Relaxed structures from a DFT study of N on S's site at the Zn core of the 30° Shockley partial in ZnS (F-43m)

They can include metastable forms and reference structures, such as a clean host or a free molecule. Learned potentials proposed many of the starting structures, and made any amorphous part.

The defect in the dipole's cell (NS287Zn288, net moment 1 μB), relaxed in r2SCAN:
576
Lattice="20.4859 -18.6917 0.9476 19.2474 18.6917 -1.1336 0 0 15.2456" pbc="T T T"
Zn 12.667 9.689 -0.466
Zn 25.907 9.742 -0.527
S 12.689 12.044 -0.463
S 25.894 12.061 -0.487
S 21.556 5.833 -0.366
Zn 17.111 6.579 -0.368
Zn 23.746 6.625 -0.42
S 17.098 8.921 -0.401
S 23.713 8.951 -0.443
Zn 19.302 9.706 -0.396
S 19.314 12.043 -0.376
Zn 14.907 12.806 -0.39
Zn 21.518 12.838 -0.404
Zn 21.633 3.504 -0.278
S 21.554 15.172 -0.339
Zn 17.173 15.938 -0.301
Zn 28.289 3.551 -0.235
S 24.049 -0.391 -0.072
Zn 19.627 0.389 -0.087
Zn 26.191 0.458 -0.077
Zn 13.035 0.355 -0.049
S 22.017 -3.496 0.094
Zn 17.572 -2.73 0.104
Zn 24.213 -2.723 0.115
S 15.398 -3.523 0.192
S 28.744 -3.431 0.211
Zn 15.446 -5.847 0.263
Zn 28.736 -5.805 0.303
S 11.003 -0.56 0.294
S 13.271 -6.668 0.389
Zn 11.037 -2.811 0.427
Zn 30.963 -2.694 0.544
Zn 8.851 -5.867 0.558
S 8.835 -3.557 0.635
S 35.438 -3.542 0.628
Zn 4.513 -2.716 0.744
S 37.765 -0.413 0.76
S 31.084 -0.329 0.816
Zn 9.022 0.382 0.846
Zn 35.589 0.384 0.806
S 4.594 -0.378 0.855
Zn 2.422 0.409 0.914
S 35.731 2.71 0.989
Zn 4.819 3.523 1.082
S 9.302 2.706 1.169
Zn 31.098 3.517 1.167
S 31.417 5.842 1.192
Zn 7.108 6.618 1.229
Zn 29.252 1.005 1.313
N 29.254 2.889 1.326
Zn 11.566 3.386 1.427
S 11.556 5.765 1.398
Zn 27.049 6.667 1.354
S 13.773 8.907 1.447
S 27.013 8.979 1.369
Zn 24.812 12.855 1.431
S 18.241 5.821 1.545
S 24.86 5.853 1.477
Zn 13.765 6.551 1.486
Zn 20.437 6.604 1.537
S 20.412 8.937 1.509
Zn 15.983 9.684 1.501
Zn 22.61 9.73 1.468
S 16.006 12.03 1.516
S 22.61 12.06 1.495
Zn 18.216 12.816 1.533
S 16.12 2.705 1.597
S 22.75 2.723 1.636
Zn 18.312 3.486 1.629
Zn 24.92 3.526 1.562
S 18.261 15.155 1.598
Zn 20.472 15.958 1.577
S 20.745 -0.397 1.831
S 27.418 -0.308 1.825
Zn 16.338 0.376 1.831
Zn 22.914 0.401 1.811
S 14.185 -0.418 1.889
S 23.079 -15.946 2.021
S 18.695 -3.509 2.015
S 25.384 -3.456 2.035
Zn 20.881 -2.727 1.987
Zn 18.685 -15.177 2.061
S 18.758 -12.846 2.132
S 25.37 -12.825 2.107
Zn 20.962 -12.053 2.099
S 20.989 -9.715 2.122
Zn 23.193 -8.932 2.122
S 23.197 -6.588 2.09
Zn 18.747 -5.84 2.098
Zn 25.401 -5.809 2.122
Zn 14.276 -2.74 2.097
Zn 27.593 -2.666 2.075
Zn 14.364 -12.087 2.221
S 27.619 -9.719 2.18
Zn 16.573 -8.957 2.176
S 16.559 -6.629 2.164
S 29.848 -6.6 2.223
S 14.385 -9.762 2.264
Zn 29.835 -8.966 2.272
Zn 12.164 -5.901 2.303
S 12.135 -3.603 2.311
Zn 9.97 -8.955 2.398
S 9.954 -6.643 2.448
Zn 32.069 -5.857 2.379
S 32.1 -3.498 2.436
Zn 34.34 -2.757 2.533
S 5.585 -3.51 2.636
Zn 7.795 -2.713 2.562
S 7.854 -0.384 2.706
S 34.457 -0.415 2.695
Zn 32.312 0.44 2.717
Zn 38.873 0.392 2.672
S 1.319 -0.393 2.812
Zn 5.703 0.412 2.768
Zn 28.311 3.526 2.918
Zn 34.625 3.51 2.884
S 5.923 2.749 2.987
S 32.418 2.743 2.975
Zn 8.175 3.48 3.064
S 8.212 5.834 3.141
Zn 30.332 6.658 3.09
S 28.157 5.853 3.221
S 10.453 8.927 3.243
Zn 10.443 6.561 3.286
Zn 12.666 9.69 3.343
Zn 25.907 9.742 3.285
S 12.687 12.046 3.342
S 25.894 12.061 3.327
S 12.756 2.67 3.379
S 26.096 2.772 3.437
S 14.906 5.803 3.404
S 21.556 5.834 3.445
Zn 17.111 6.58 3.444
Zn 23.745 6.627 3.378
S 17.098 8.921 3.41
S 23.712 8.952 3.368
Zn 19.302 9.706 3.416
S 19.313 12.044 3.435
Zn 14.906 12.805 3.42
Zn 21.517 12.839 3.408
S 19.448 2.716 3.549
Zn 14.959 3.458 3.478
Zn 21.629 3.505 3.53
S 21.553 15.173 3.473
Zn 17.172 15.939 3.509
S 17.458 -0.402 3.75
S 24.044 -0.388 3.731
Zn 19.627 0.39 3.722
Zn 26.175 0.473 3.656
Zn 13.035 0.355 3.762
Zn 21.983 -15.167 3.931
S 22.019 -3.495 3.903
Zn 17.572 -2.73 3.914
Zn 24.214 -2.721 3.918
S 19.772 -15.965 3.958
S 22.058 -12.83 4
Zn 17.664 -12.063 4.043
Zn 24.27 -12.05 4.012
S 24.302 -9.705 4.029
Zn 19.878 -8.945 4.029
S 19.868 -6.61 4.004
S 26.526 -6.58 4.038
Zn 22.064 -5.832 3.988
S 15.398 -3.523 4.003
S 28.753 -3.431 4.021
S 15.467 -12.859 4.113
S 17.681 -9.733 4.075
Zn 26.514 -8.936 4.077
Zn 15.446 -5.847 4.072
Zn 28.737 -5.808 4.109
S 11.004 -0.56 4.108
Zn 13.286 -8.979 4.176
S 13.272 -6.668 4.198
Zn 11.037 -2.811 4.239
S 11.079 -9.722 4.29
Zn 8.851 -5.867 4.369
S 8.835 -3.557 4.447
S 35.436 -3.541 4.435
Zn 30.99 -2.761 4.352
Zn 4.513 -2.716 4.556
S 31.186 -0.403 4.631
S 37.763 -0.411 4.568
Zn 35.586 0.386 4.607
S 4.594 -0.378 4.666
Zn 2.422 0.409 4.725
Zn 9.022 0.382 4.658
S 35.718 2.713 4.782
Zn 4.819 3.523 4.893
Zn 31.445 3.58 4.919
S 9.302 2.706 4.981
S 31.44 5.886 4.994
Zn 7.107 6.616 5.04
Zn 29.256 0.639 5.103
S 29.232 2.873 5.076
Zn 27.05 6.634 5.124
Zn 11.566 3.386 5.239
S 11.555 5.765 5.209
S 27.018 8.956 5.171
Zn 24.811 12.855 5.243
Zn 24.941 3.533 5.319
S 24.861 5.851 5.281
Zn 13.765 6.551 5.297
Zn 20.438 6.604 5.348
S 13.772 8.907 5.258
S 20.411 8.938 5.321
Zn 15.983 9.684 5.313
Zn 22.61 9.729 5.279
S 16.004 12.03 5.326
S 22.61 12.059 5.307
Zn 18.215 12.816 5.344
S 16.12 2.705 5.409
S 22.766 2.726 5.436
Zn 18.312 3.486 5.441
S 18.241 5.821 5.357
S 18.26 15.156 5.408
Zn 20.471 15.958 5.388
S 20.747 -0.394 5.641
S 27.326 -0.38 5.625
Zn 16.338 0.376 5.642
Zn 22.915 0.404 5.616
S 14.185 -0.418 5.7
S 23.078 -15.946 5.832
S 18.696 -3.506 5.825
S 25.362 -3.482 5.845
Zn 20.882 -2.725 5.796
Zn 18.678 -15.179 5.866
S 18.756 -12.847 5.941
S 25.369 -12.826 5.917
Zn 20.96 -12.056 5.91
S 20.985 -9.719 5.933
Zn 23.189 -8.94 5.932
S 23.188 -6.598 5.901
Zn 18.75 -5.836 5.908
Zn 25.391 -5.831 5.933
Zn 14.276 -2.741 5.907
Zn 27.571 -2.731 5.889
Zn 14.395 -12.057 6.028
S 27.617 -9.721 5.99
Zn 16.583 -8.947 5.986
S 16.562 -6.622 5.975
S 29.847 -6.603 6.034
S 14.393 -9.742 6.075
Zn 29.834 -8.969 6.083
Zn 12.163 -5.903 6.113
S 12.135 -3.605 6.122
Zn 9.968 -8.957 6.206
Zn 32.073 -5.877 6.196
S 9.953 -6.646 6.259
S 32.112 -3.521 6.261
Zn 34.349 -2.768 6.347
S 5.584 -3.51 6.448
Zn 7.795 -2.713 6.373
S 7.853 -0.385 6.517
S 34.483 -0.423 6.513
Zn 32.347 0.429 6.549
Zn 38.872 0.392 6.481
S 1.319 -0.393 6.623
Zn 5.702 0.412 6.58
Zn 34.68 3.515 6.71
S 5.921 2.748 6.799
S 32.47 2.735 6.819
Zn 8.174 3.479 6.875
Zn 30.35 6.662 6.911
Zn 28.138 3.617 7.018
S 8.211 5.833 6.952
S 28.146 5.909 7.051
Zn 10.442 6.559 7.097
S 10.452 8.925 7.055
Zn 25.911 9.734 7.086
S 25.896 12.054 7.134
S 12.757 2.67 7.191
S 14.906 5.804 7.216
Zn 23.747 6.623 7.19
S 17.097 8.921 7.222
S 23.715 8.948 7.178
Zn 12.667 9.684 7.157
Zn 19.302 9.706 7.228
S 12.689 12.038 7.161
S 19.312 12.044 7.247
Zn 14.907 12.801 7.234
Zn 21.517 12.838 7.22
S 26.016 2.744 7.265
Zn 14.96 3.458 7.291
Zn 21.637 3.504 7.334
S 21.559 5.832 7.255
Zn 17.111 6.58 7.256
S 21.552 15.172 7.285
Zn 17.175 15.937 7.323
S 19.453 2.716 7.358
S 24.03 -0.399 7.543
Zn 19.627 0.39 7.533
Zn 26.165 0.442 7.499
S 17.459 -0.401 7.561
Zn 13.035 0.355 7.574
Zn 21.98 -15.169 7.741
S 22.011 -3.5 7.715
Zn 17.572 -2.729 7.725
Zn 24.206 -2.733 7.732
S 19.767 -15.965 7.765
S 22.056 -12.831 7.811
Zn 24.269 -12.053 7.823
S 24.3 -9.708 7.841
Zn 19.88 -8.945 7.84
S 19.866 -6.611 7.816
Zn 22.062 -5.836 7.8
S 15.398 -3.522 7.814
S 28.751 -3.441 7.836
S 15.475 -12.855 7.925
Zn 17.673 -12.06 7.855
S 17.683 -9.73 7.887
Zn 26.513 -8.941 7.889
S 26.524 -6.586 7.85
Zn 15.447 -5.845 7.884
Zn 28.737 -5.819 7.923
S 11.004 -0.56 7.916
Zn 13.288 -8.974 7.989
S 13.271 -6.664 8.01
Zn 11.037 -2.812 8.049
S 11.08 -9.721 8.101
Zn 8.851 -5.868 8.179
Zn 30.99 -2.769 8.164
S 8.835 -3.558 8.258
S 35.44 -3.545 8.252
Zn 4.512 -2.716 8.368
S 31.183 -0.401 8.44
S 37.772 -0.414 8.383
Zn 35.599 0.383 8.43
S 4.593 -0.378 8.478
Zn 2.42 0.409 8.537
Zn 9.023 0.381 8.469
S 35.737 2.71 8.611
Zn 4.816 3.522 8.705
Zn 31.457 3.593 8.745
S 9.302 2.706 8.792
S 31.443 5.891 8.811
Zn 29.256 0.633 8.937
Zn 7.107 6.614 8.852
S 29.242 2.875 8.962
S 11.555 5.765 9.021
Zn 27.034 6.663 8.973
S 27.015 8.974 8.99
Zn 11.566 3.386 9.05
S 24.858 5.851 9.098
Zn 13.765 6.551 9.11
S 13.772 8.907 9.072
S 20.414 8.935 9.131
Zn 15.982 9.684 9.125
Zn 22.612 9.727 9.09
S 16.004 12.029 9.141
S 22.611 12.057 9.117
Zn 24.814 12.85 9.053
S 16.125 2.706 9.22
Zn 24.908 3.534 9.174
S 18.243 5.821 9.168
Zn 20.441 6.602 9.16
Zn 18.214 12.816 9.157
S 18.259 15.155 9.223
Zn 20.471 15.958 9.201
S 22.747 2.719 9.256
Zn 18.318 3.485 9.253
S 27.324 -0.384 9.443
Zn 22.909 0.397 9.434
S 14.186 -0.417 9.512
S 20.741 -0.398 9.454
Zn 16.34 0.376 9.454
S 23.074 -15.946 9.644
S 18.693 -3.508 9.637
Zn 20.878 -2.729 9.61
Zn 18.694 -15.178 9.684
S 25.368 -12.827 9.729
Zn 20.963 -12.055 9.722
S 20.986 -9.719 9.745
Zn 23.19 -8.941 9.744
S 23.187 -6.599 9.712
Zn 18.749 -5.837 9.72
Zn 25.391 -5.834 9.745
S 25.359 -3.485 9.657
Zn 14.277 -2.739 9.72
Zn 27.569 -2.742 9.705
S 18.759 -12.846 9.755
Zn 14.405 -12.054 9.843
S 27.617 -9.723 9.803
Zn 16.584 -8.946 9.799
S 16.56 -6.622 9.787
S 29.847 -6.606 9.848
S 14.393 -9.74 9.887
Zn 29.834 -8.972 9.895
Zn 12.164 -5.9 9.926
S 12.135 -3.602 9.934
Zn 9.972 -8.955 10.021
Zn 32.073 -5.877 10.01
S 9.954 -6.644 10.071
S 32.109 -3.52 10.075
Zn 34.348 -2.768 10.161
Zn 7.795 -2.714 10.184
S 5.585 -3.514 10.258
S 7.854 -0.386 10.328
S 34.481 -0.423 10.325
Zn 38.873 0.392 10.299
S 1.319 -0.393 10.436
Zn 5.702 0.412 10.391
Zn 32.346 0.43 10.377
Zn 34.681 3.514 10.533
S 5.921 2.749 10.61
S 32.47 2.736 10.639
Zn 8.174 3.48 10.686
Zn 30.35 6.661 10.741
S 8.211 5.834 10.764
Zn 28.14 3.62 10.931
S 28.145 5.911 10.875
Zn 10.442 6.56 10.909
S 10.452 8.926 10.868
Zn 25.91 9.736 10.913
S 25.895 12.055 10.949
S 12.757 2.67 11.002
S 14.907 5.803 11.027
Zn 23.747 6.623 11.014
S 17.098 8.92 11.033
S 23.715 8.948 10.992
Zn 12.666 9.688 10.971
Zn 19.302 9.705 11.038
S 12.686 12.044 10.977
Zn 14.906 12.804 11.047
Zn 21.518 12.838 11.03
S 26.015 2.742 11.091
Zn 14.96 3.458 11.101
S 21.559 5.83 11.07
Zn 17.112 6.579 11.067
S 19.314 12.043 11.058
S 21.554 15.172 11.096
Zn 17.171 15.939 11.136
S 19.455 2.716 11.174
Zn 21.639 3.502 11.164
Zn 19.629 0.389 11.349
Zn 26.164 0.44 11.332
S 17.46 -0.401 11.374
S 24.029 -0.4 11.357
Zn 13.035 0.355 11.385
S 22.009 -3.501 11.527
Zn 17.572 -2.729 11.538
Zn 24.204 -2.734 11.546
S 19.768 -15.965 11.587
Zn 21.981 -15.169 11.556
S 22.057 -12.831 11.625
Zn 24.269 -12.052 11.636
S 19.865 -6.612 11.627
Zn 22.061 -5.837 11.613
S 15.398 -3.522 11.626
S 28.75 -3.44 11.648
S 15.475 -12.855 11.739
Zn 17.673 -12.06 11.669
S 17.683 -9.731 11.699
S 24.3 -9.708 11.653
Zn 19.88 -8.945 11.653
Zn 26.513 -8.941 11.701
S 26.524 -6.586 11.662
Zn 15.447 -5.845 11.697
Zn 28.736 -5.818 11.737
S 11.004 -0.56 11.731
Zn 13.288 -8.974 11.804
S 13.271 -6.664 11.822
S 11.08 -9.721 11.914
Zn 11.037 -2.811 11.862
Zn 8.851 -5.868 11.992
Zn 30.988 -2.759 11.98
S 8.835 -3.558 12.07
S 35.436 -3.543 12.067
Zn 4.513 -2.717 12.177
S 37.765 -0.412 12.196
Zn 35.59 0.387 12.249
S 4.594 -0.379 12.289
S 31.179 -0.398 12.255
Zn 2.422 0.409 12.349
Zn 9.022 0.382 12.281
S 35.721 2.713 12.44
Zn 4.819 3.523 12.516
S 9.302 2.706 12.603
Zn 31.449 3.577 12.583
S 31.44 5.885 12.63
Zn 7.108 6.617 12.664
Zn 29.26 0.645 12.776
S 29.239 2.879 12.845
S 11.555 5.765 12.832
Zn 27.045 6.642 12.818
S 27.016 8.961 12.808
Zn 11.566 3.386 12.861
S 24.859 5.849 12.916
Zn 13.765 6.551 12.92
S 13.773 8.906 12.883
S 20.412 8.936 12.942
Zn 15.983 9.684 12.936
Zn 22.61 9.728 12.902
S 22.61 12.059 12.928
Zn 24.811 12.855 12.864
S 16.121 2.705 13.031
Zn 24.945 3.531 13.027
S 18.242 5.821 12.979
Zn 20.438 6.603 12.972
S 16.006 12.029 12.951
Zn 18.216 12.816 12.967
S 18.261 15.155 13.033
Zn 20.472 15.958 13.011
S 22.768 2.723 13.077
Zn 18.313 3.486 13.064
S 14.185 -0.418 13.324
S 20.749 -0.395 13.268
S 27.323 -0.38 13.259
Zn 16.338 0.375 13.266
Zn 22.919 0.401 13.256
S 18.696 -3.506 13.45
Zn 20.882 -2.726 13.424
S 23.078 -15.946 13.456
Zn 18.68 -15.179 13.502
S 25.369 -12.825 13.541
Zn 20.96 -12.056 13.535
S 23.186 -6.599 13.524
Zn 18.75 -5.837 13.533
S 25.357 -3.484 13.468
Zn 14.276 -2.741 13.532
Zn 27.565 -2.732 13.515
S 18.756 -12.847 13.569
S 20.985 -9.719 13.557
S 27.617 -9.72 13.616
Zn 16.583 -8.948 13.611
Zn 23.189 -8.941 13.556
S 16.561 -6.622 13.599
Zn 25.39 -5.832 13.557
Zn 14.396 -12.057 13.659
S 14.393 -9.742 13.699
Zn 29.834 -8.967 13.708
S 29.847 -6.601 13.661
Zn 12.163 -5.903 13.739
S 12.135 -3.605 13.746
Zn 9.969 -8.958 13.836
Zn 32.068 -5.861 13.826
S 9.953 -6.646 13.883
S 32.098 -3.503 13.898
Zn 34.337 -2.76 13.974
Zn 7.795 -2.713 13.996
S 5.585 -3.51 14.07
S 7.854 -0.385 14.14
S 34.464 -0.417 14.139
Zn 38.873 0.392 14.109
S 1.32 -0.393 14.247
Zn 5.703 0.412 14.202
Zn 32.328 0.453 14.216
S 5.923 2.749 14.421
Zn 34.624 3.509 14.36
S 32.42 2.748 14.501
Zn 8.175 3.48 14.498
S 8.212 5.834 14.575
Zn 30.334 6.655 14.564
S 28.151 5.866 14.702
Zn 10.443 6.561 14.72
S 10.453 8.927 14.678
S 12.756 2.67 14.813
S 14.906 5.803 14.838
S 26.072 2.757 14.926
Zn 14.959 3.458 14.912
S 19.45 2.716 14.983
S 17.459 -0.402 15.184
S 19.772 -15.965 15.396
Zn 21.983 -15.168 15.366
S 22.058 -12.83 15.436
Zn 24.27 -12.05 15.447
S 19.867 -6.611 15.439
Zn 22.064 -5.833 15.425
Zn 17.664 -12.064 15.482
S 17.681 -9.733 15.511
S 24.301 -9.705 15.465
Zn 19.878 -8.945 15.465
Zn 26.513 -8.936 15.513
S 26.525 -6.58 15.474
S 15.468 -12.859 15.552
Zn 13.285 -8.98 15.617
S 11.079 -9.724 15.725
